First-principles data

formula & space group & theory & remark & net magnetic moment [μB per atom] \\
\hline
trigonal InNb6S8 & P-3 & r²SCAN & - & 0.0 \\
trigonal NaSc2O3 & P-3m1 & r²SCAN & - & 0.0 \\
K4MgP14 & P1 & r²SCAN & - & 0.0 \\
cubic MgH2 & Pa-3 & r²SCAN & - & 0.0 \\
orthorhombic ordered Rb0.5Li0.5N & Pmmm & r²SCAN & - & 0.0 \\
orthorhombic Sr5Sb2O2 & Ima2 & r²SCAN+rVV10 & - & 0.0 \\
V5MoGe2 & C2 & r²SCAN & - & 0.0 \\
ilmenite-type MnGeO3 & R-3 & r²SCAN+U & - & 0.0 \\
orthorhombic CoBe2Al4 & Cmcm & r²SCAN & - & 0.0 \\
tetragonal HgZn2Te2I2 & P-4m2 & r²SCAN+rVV10 & - & 0.0 \\
CoMn2GeTe2 & P63/mmc & r²SCAN & the magnetic order is undecided & 1.4 \\
hexagonal GaAl6Sb7 & P63 & r²SCAN & - & 0.0 \\
Ba4Ru3O15 & Cmc21 & r²SCAN & the magnetic order is undecided & 0.0 \\
rhombohedral La3BiO3Se3 & R-3m & r²SCAN+rVV10 & - & 0.0 \\
monoclinic Sr4Ti5Si4O22 & C2/m & r²SCAN & - & 0.0 \\
rhombohedral LaYN2 & R-3m & HSE06 & - & 0.0 \\
monoclinic ordered Cd0.5Zn0.5P2 & Pc & HSEsol & - & 0.0 \\
3R graphite (C) & - & r²SCAN+rVV10 & - & 0.0 \\
trigonal Ti2SnO6 & P-31m & r²SCAN & - & 0.0 \\
orthorhombic PdPt4S5 & Cccm & r²SCAN & - & 0.0 \\
monoclinic Lu7ThV5Re2OsB32 & Pm & HSE06 & the magnetic order is undecided & 0.0 \\
tetragonal BeGeP2 & P-4m2 & r²SCAN & - & 0.0 \\
rhombohedral TlInSe2 & R-3m & HSE06+D3 & - & 0.0 \\
triclinic ordered Ba0.25Sr1.75SiO4 & P1 & r²SCAN & - & 0.0 \\
cubic FrPaO3 & Pm-3m & r²SCAN & - & 0.0 \\
orthorhombic YCo2Ge & Pnma & r²SCAN & - & 0.0 \\
ScMgBe2B8 & Amm2 & r²SCAN & - & 0.0 \\
MgNi2Sc7ON7H2 & Pmmm & r²SCAN & - & 0.0 \\
tetragonal Ca4LaIr & I4/m & GGA-PBEsol & - & 0.0 \\
monoclinic CsNbO3 & P21/c & r²SCAN & - & 0.0 \\
tetragonal SrCu9Al4 & I4/mcm & r²SCAN & - & 0.0 \\
tetragonal BaSr4MoN4 & P4/nbm & r²SCAN & the magnetic order is undecided & 0.1 \\